First-principles data

[DFT (PBE)] IrMoO4 (iridium molybdenum oxide) (space group #113): ρ = 8.69 g/cm³, decomposition energy ΔEd (compound minus competing phases) = 188 meV per atom, atomisation energy per atom = 5.67 eV per atom
[r2SCAN meta-GGA] tetragonal thorium diarsenide: ρ = 8.73 g/cm³, decomposition energy ΔEd (compound minus competing phases) = 15 meV per atom, atomisation energy per atom = 5.10 eV per atom, N(EF) = 0.298 per eV per atom
[DFT (PBE)] Sc3HgN (scandium mercury nitride) (space group #221): magnetic moment per atom = 0.00 Bohr magnetons per atom
[r2SCAN meta-GGA] barium hexafluorozirconate (space group #166): ρ = 4.58 g/cm³, decomposition energy ΔEd (compound minus competing phases) = 45 meV per atom, atomisation energy per atom = 5.75 eV per atom
[r2SCAN meta-GGA] Tb2Ti2O5S2 (space group #139): E_form = -3.22 eV per atom
[DD-r2SCANH with spin-orbit coupling] Rb2GeBr6 (space group Fm-3m): energy by which the lowest direct gap exceeds the band gap with the DD-r2SCANH functional = 0.00 eV
[r2SCAN+U] Li2Ni3RuO8 (lithium nickel ruthenium oxide) (space group #12): calculated Eg (direct) = 0.44 eV
[r2SCAN+rVV10] Os3C4O4I8 (space group #2): E_form = -0.41 eV per atom